(010) TbTaO₄ surface (space group C2/c, monoclinic), 10.9 Å film by r2SCAN (remark: doubtful: the cell isn't fully relaxed) -> net magnetic moment μ 1.0 Bohr magnetons per atom
SrMnSb2 (space group P4/nmm), (101) surface, 8.1 Å film by r2SCAN (remark: not the ground state) -> net magnetic moment μ 0.8 Bohr magnetons per atom
Heusler NdCu₂In by HSE06 -> net magnetic moment μ 0.8 Bohr magnetons per atom
CaRuO₃ (space group R3̄c, rhombohedral) by HSE06 (remark: doubtful) -> net magnetic moment μ 0.4 Bohr magnetons per atom